Calculated properties

Q: What does r²SCAN give for a single O atom inserted into amorphous Ni₅₀Ta₅₀ (one cell, migration-limiting saddle on the easiest endless route, neighbours Ni 1.87 Å, Ta 2.01 Å, Ta 2.05 Å, Ta 2.12 Å, zero-point energy not included) (remark: not checked against measurements; the glass itself settled at a site, which makes this unsure; a most stable site has a host atom moved to another place, and a lower one may have been missed; for H in metallic glasses such barriers are mostly above the measured ones; a learned potential made the glass)?
A: The activation energy for diffusion is 2.34 eV.